First-principles data

[r²SCAN] chalcopyrite ZnGeAs₂ [I4̄2d], Zn-site Ta (TaZn), substitution level 1/8: ΔE_sub = 2.4 eV
[SCAN+rVV10] D022 NbAl₃ [I4/mmm], Al-site As (AsAl) (site 1 of 2), substitution level 1/27 (remark: doubtful: it includes the strain energy of another functional's geometry): ΔE_sub = 1.2 eV
[PBEsol] hexagonal TiPdGe [P6̄2m], Pd-site Sb (SbPd), substitution level 1/9: ΔE_sub = 2.6 eV
[r²SCAN] monoclinic Sc₈S₄AsSe₇ [C2], close dopant pair: pairwise interaction energy ΔE_int (positive = repulsive) = -1.219 eV
[PBEsol] orthorhombic Ta₂Zn₃Al₃ [Pmmm], Zn-site In (InZn) (next to 4 Al, 4 Ta and 4 Zn), substitution level 1/12: D(E) averaged from about 0.4 eV below to about 0.4 eV above E_F = 0.371 states/eV per atom
[r2SCAN+SOC] trigonal Hf₂ZrC₂N [P3m1], Hf-site Mo (MoHf) (next to 3 C and 3 N), substitution level 1/8: ΔE_sub = 3.1 eV
[MACE-MPA-0 (machine-learned potential)] cubic ScAgZn₂ [F4̄3m], Ag-site Pd (PdAg), substitution level 1/8: ΔE_sub = -1.1 eV
[HSE06] gamma-CuTi-type TiAg, Ag-site Ni (NiAg), 12.5% Ni-doped: D(E) averaged from about 0.4 eV below to about 0.4 eV above E_F = 0.341 states/eV per atom
[PBEsol+DMFT] TaFe4In [F-43m], neutral Ta-on-Fe antisite, 24-atom cell: maximum dynamically screened moment of a d shell in the paramagnetic state = 0.953 μB, max. d-shell μ_inst = 1.980 μB
[PBEsol] ScNi2Ga [Fm-3m]: D(E) averaged from about 0.4 eV below to about 0.4 eV above E_F = 0.647 states/eV per atom
[HSE06] Ta12VMo11C4N12 [I4mm]: D(E) averaged from about 0.4 eV below to about 0.4 eV above E_F = 0.336 states/eV per atom
[SevenNet-0 (machine-learned potential)] orthorhombic Ag₇AuAl₆ [Amm2] (remark: doubtful: the cell and its end members may not have kept one structure): ΔH_mix relative to Au₄Al₃ (I4/mmm) and Ag₄Al₃ (I4/mmm) = -3.485 meV per atom
[HSE12s+SOC] monoclinic BaPtAuBiSb(100) surface [P2₁/m], 9.8 Å thick film (remark: doubtful: it includes the strain energy of another functional's geometry): surface energy γ = 0.5 J/m^2
[r2SCAN+SOC] monoclinic CsC₂N₅(001) surface [C2/c], 9.0 Å thick film: theoretical band gap E_g = 4.8 eV
[HSE06] Co₃Zn₂Ge₂, (0001)-cut slab, approximately 13 Å thick, indexed in the ordered unit cell, with Hg on the outermost Zn sites: theoretical band gap E_g = 0.0 eV
[MS1] monoclinic W₂TiMoSe₈ [Cm]: D(E) averaged from about 0.4 eV below to about 0.4 eV above E_F = 0.304 states/eV per atom
[PBEsol] LaCrSe3 [Pnma], (010) surface, 7.9 Å film: work function = 4.5 eV
[r²SCAN] Ru8GeSi7 [P4/mmm], neutral Ge-on-Si antisite (site 1 of 5), 32-atom cell: average outward displacement of the defect's nearest neighbors = 0.024 Å, maximum atomic displacement in the host lattice = 0.025 Å
[PBEsol] tetragonal Ca₄GeTe₅ [I4] (remark: doubtful): electron effective mass m* = 0.39 m0
[vdW-DF3-opt1] orthorhombic Cs₂PdSe₂ [Pbam]: average volume per atom = 31 Å³ per atom
[r2SCAN+D3(BJ)] monoclinic Ta₃WS₇Se [Cm], S-site Br (BrS) (site 2 of 7), substitution level 1/21: D(E) averaged from about 0.4 eV below to about 0.4 eV above E_F = 0.467 states/eV per atom
[r²SCAN] Ga2BN3 [Imm2], neutral N vacancy (next to 1 B), 30-atom cell (remark: doubtful: two programs disagree under PBEsol): net magnetic moment of the simulation cell (spin only) = 0.999 μB
[mBEEF] trigonal In₂Al₂PAs₃ [P3m1], neutral As-on-In antisite defect (AsIn) (site 2 of 2), 32 atoms per supercell, pure elements as reference: formation energy E_f = 1.6 eV
[EAM (force field)] Co5Ni4Ag3 [Cm]: Voigt–Reuss–Hill shear modulus = 37.25 GPa, polycrystalline Young's modulus (Hill) = 102.3 GPa, largest normal-mode wavenumber at the simulation cell's Brillouin-zone center = 285.8 1/cm, Poisson's ratio from the Hill-averaged bulk and shear moduli = 0.373, v_L (polycrystal) = 4.467 km/s, polycrystalline transverse sound velocity = 2.011 km/s
[LDA] monoclinic ordered Sn₀.₅Ge₀.₅Se₂ [P2₁/m], 2D form, 1L nanosheet: ionization energy = 5.8 eV
[HSEsol] hexagonal MgYAl(101̄0) surface [P6₃/mmc], 4.4 Å thick film: theoretical band gap E_g = 0.0 eV
[r²SCAN] HfZr2Fe2Co7 [C2]: D(E) averaged from about 0.4 eV below to about 0.4 eV above E_F = 0.911 states/eV per atom, spin polarization near the Fermi level = -44.23 %, highest spin magnetic moment among all atomic sites = 2.638 μB, ΔH_mix relative to HfZr₂Co₉ (R3̄m) and HfZr₂Fe₉ (R3̄m) = -112.7 meV per atom
[r²SCAN] Y3LuS4Te2 [C2]: average volume per atom = 30 Å³ per atom
[HSE06] monoclinic Mg₂Pd₃As₂(010) surface [C2/m], 9.2 Å thick film: D(E) averaged from about 0.2 eV below to about 0.2 eV above E_F = 0.326 states/eV per atom
[optB88-vdW] trigonal YGaGe [P3m1], neutral vacant Ge site (VGe), 24-atom simulation cell: D(E) averaged from about 0.4 eV below to about 0.4 eV above E_F = 0.348 states/eV per atom
[HSE06] Ca₆PdBi₂, (101̄0)-cut slab, approximately 7 Å thick, indexed in the ordered unit cell, with Sr on the outermost Ca sites: theoretical band gap E_g = 0.0 eV
[HSEsol] LaCN₂F, (110)-cut slab, thickness t ≈ 13 Å (ordered-cell indices): EA = 2.0 eV